Computed values

r2SCAN+rVV10 gives C₁₃H₁₅N₃S (Cc) a distance to the next valence band of 0.00 eV.